According to r2SCAN+rVV10 with HSE06 band edges, the 2D heterostructure arsenene/PbI2 (remark: this method failed a lab check: barrier for holes) has a valence band discontinuity ΔE_v (positive if higher in PbI2) of -1.11 eV.
According to DFT (r2SCAN), Ca6N3ClF2 (0001) (space group P-3m1, No. 164) has a surface energy γ of 0.68 J/m².
According to r2SCAN+rVV10 with HSE06 band edges, Fm-3m SrCl2(111) on Fm-3m SrF2(111) has a valence band discontinuity ΔE_v (positive if higher in SrCl2) of 1.67 eV and a conduction band discontinuity ΔE_c (positive if higher in SrCl2) of -0.752 eV.
At the r2SCAN+rVV10 with HSE06 band edges level, R-3m RbHoO2(0001) on Fm-3m CaF2(111), fit 2 (remark: 4f levels left out) shows a valence band discontinuity ΔE_v (positive if higher in RbHoO2) of 7.44 eV and a conduction band discontinuity ΔE_c (positive if higher in RbHoO2) of 3.02 eV.
According to HSE06 with r2SCAN's spin-orbit shift, the 2D heterostructure CaI2/Sb2Te3 has a theoretical band gap E_g of Sb2Te3 of 0.718 eV and a theoretical band gap E_g of CaI2 of 4.65 eV.
According to a dielectric-dependent hybrid + spin-orbit coupling, the BaTiO3–KNbO3 heterointerface, strained to KNb0.5Sb0.5O3 (001) (remark: this method failed a lab check: barrier for electrons) has a conduction band discontinuity ΔE_c (positive if higher in KNbO3) of -0.357 eV.
At the r2SCAN+rVV10 level, an InN (10-10) (P63mc)/GdTaO4 (001) (P2/c) stack shows a separation work of 1.68 J/m², a d_min (film–substrate) of 2.13 Å and an interfacial dipole energy of -0.0160 eV.
According to r2SCAN+rVV10, an Ir (100) (Fm-3m)/HfSiO4 (101) (I41/amd) stack (remark: this method failed a lab check: work of separation) has a separation work of 1.61 J/m².
At the HSE06 + spin-orbit coupling level, the InxGa1−xAs (x = 0.1875)–In0.4375Ga0.5625As0.875P0.125 heterointerface, strained to GaAs (001) shows a conduction band discontinuity ΔE_c (positive if higher in In0.4375Ga0.5625As0.875P0.125) of -0.0886 eV, a valence band discontinuity ΔE_v (positive if higher in In0.1875Ga0.8125As) of -0.0244 eV, a theoretical band gap E_g of In0.1875Ga0.8125As of 1.03 eV and a theoretical band gap E_g of In0.4375Ga0.5625As0.875P0.125 of 0.922 eV.
According to r2SCAN+rVV10 with HSE06 band edges, CaGe2O5 (10-1) (P-1) covered by Ti (10-11) (P63/mmc) (remark: this method failed a lab check: a barrier's change between two metals on one substrate) has an electron Schottky barrier of 0.914 eV and a hole Schottky barrier of 3.76 eV.
At the r2SCAN+rVV10 level, P63/mmc PtSb(10-11) on Pnnm CaCl2(100) shows a d_min (film–substrate) of 2.53 Å and an interfacial dipole energy of -0.852 eV.
At the r2SCAN+rVV10 level, an Al (110) (Fm-3m)/Zr3Te (110) (I-4) stack shows a separation work of 3.86 J/m², a d_min (film–substrate) of 2.74 Å and a work function difference (Al minus Zr3Te) of 0.689 eV.
According to DFT (r2SCAN), cubic perovskite barium metatitanate has a total magnetic moment per atom of 0.00 μB per atom.
According to r2SCAN+rVV10, a ZrSiSe (001) (P4/nmm)/GeTe (11-20) (R3m) stack (remark: this method failed a lab check: work of separation) has a separation work of 0.330 J/m².
At the r2SCAN+rVV10 with HSE06 band edges level, the 2D heterostructure MoSe2/MoSi2N4 (remark: this method failed a lab check: barrier for holes) shows a valence band discontinuity ΔE_v (positive if higher in MoSi2N4) of -0.396 eV.
According to DFT (r2SCAN), Ga2MgSc2 (211) (space group P4/mbm, No. 127) has a surface energy γ of 1.33 J/m².
At the r2SCAN+rVV10 with HSE06 band edges level, a Li2Se (110) (Fm-3m)/ScNiSb (110) (F-43m) heterostructure, lattice match 2 shows a valence band discontinuity ΔE_v (positive if higher in Li2Se) of -2.54 eV and a conduction band discontinuity ΔE_c (positive if higher in Li2Se) of 0.777 eV.
According to r2SCAN+rVV10, an InGaAs2 (001) (P-4m2) [zincblende (100)]/BaWO4 (001) (I41/a) stack has a separation work of 0.728 J/m², a d_min (film–substrate) of 2.10 Å and an interfacial dipole energy of 1.35 eV.
At the DFT (r2SCAN) level, Li in Al at 600 K shows a GB segregation free energy of -0.195 eV, an E_seg at the most stable site of -0.215 eV and a volume change per solute atom of 0.277 Å³.
According to r2SCAN+rVV10 with HSE06 band edges, an Y2S3 (10-1) (P21/m)/SrTiO3 (100) (Pm-3m) heterostructure has a valence band discontinuity ΔE_v (positive if higher in Y2S3) of 1.83 eV and a conduction band discontinuity ΔE_c (positive if higher in Y2S3) of 0.833 eV.
According to r2SCAN+rVV10, Au (001) in contact with Nb2O5 (111) (remark: this method failed a lab check: a work of adhesion's change between two substrates) has an ideal work of separation (W_sep) of 0.590 J/m², a work of adhesion W_ad (at most 2γ_metal) of 0.585 J/m² and a contact angle θ of 125 degrees.
According to r2SCAN+rVV10, Pnma NdScO3(100) on P-4m2 AlInP2(112) [zincblende (110)] has a separation work of 1.73 J/m², a d_min (film–substrate) of 1.78 Å and an interfacial dipole energy of -1.21 eV.
At the HSE06 + spin-orbit coupling level, the GaAs–Al0.125Ga0.875As0.25P0.75 heterointerface, strained to GaAs (001) shows a conduction band discontinuity ΔE_c (positive if higher in Al0.125Ga0.875As0.25P0.75) of 0.109 eV, a valence band discontinuity ΔE_v (positive if higher in GaAs) of 0.274 eV, a theoretical band gap E_g of GaAs of 1.30 eV and a theoretical band gap E_g of Al0.125Ga0.875As0.25P0.75 of 1.69 eV.
According to r2SCAN+rVV10 with HSE06 band edges, a LaYO3 (100) (Pnma)/Lu2O3 (110) (Ia-3) heterostructure has a valence band discontinuity ΔE_v (positive if higher in LaYO3) of 0.0597 eV and a conduction band discontinuity ΔE_c (positive if higher in LaYO3) of 0.700 eV.
At the r2SCAN+rVV10 level, a C (0001) (P63/mmc)/TiO2 (101) (I41/amd) stack shows a d_min (film–substrate) of 2.96 Å and an interfacial dipole energy of -1.01 eV.
At the r2SCAN+rVV10 level, a Si3Ge (110) (P-4m2) [diamond structure (100)]/KNdS2 (10-14) (R-3m) stack, lattice match 2 shows a separation work of 0.649 J/m², a d_min (film–substrate) of 2.17 Å and an interfacial dipole energy of 1.50 eV.
According to r2SCAN+rVV10, a Bi2Al4O9 (010) (Pbam)/Sb2S3 (100) (Pnma) stack has a separation work of 0.183 J/m², a d_min (film–substrate) of 2.35 Å and an interfacial dipole energy of -0.822 eV.
At the r2SCAN+rVV10 with HSE06 band edges level, a Bi2SiO5 (110) (Cmc21)/CuInS2 (110) (I-42d) heterostructure shows a valence band discontinuity ΔE_v (positive if higher in Bi2SiO5) of -1.99 eV and a conduction band discontinuity ΔE_c (positive if higher in Bi2SiO5) of 0.560 eV.
According to r2SCAN+rVV10, a SnF3 (111) (Fm-3m)/MoS2 (0001) (R3m) stack has a separation work of 0.168 J/m², a d_min (film–substrate) of 3.10 Å and an interfacial dipole energy of 0.268 eV.
At the HSE06 + spin-orbit coupling level, the InAs–In0.8125Ga0.1875As0.5P0.5 heterointerface, strained to InP (001) shows a conduction band discontinuity ΔE_c (positive if higher in In0.8125Ga0.1875As0.5P0.5) of 0.294 eV, a valence band discontinuity ΔE_v (positive if higher in InAs) of 0.326 eV, a theoretical band gap E_g of InAs of 0.319 eV and a theoretical band gap E_g of In0.8125Ga0.1875As0.5P0.5 of 0.938 eV.
According to r2SCAN+rVV10, an In (001) (I4/mmm)/YPtSb (100) (F-43m) stack has a d_min (film–substrate) of 2.82 Å and an interfacial dipole energy of 0.212 eV.
At the r2SCAN+rVV10 level, monolayer WSSe (S side down) on RuO2(110) shows an unrelaxed work of separation W_sep of 0.401 J/m², a monolayer–substrate separation of 2.37 Å, a work function Φ of the contact of 5.46 eV and a change in vacuum level upon adsorption of the 2D material of -0.750 eV.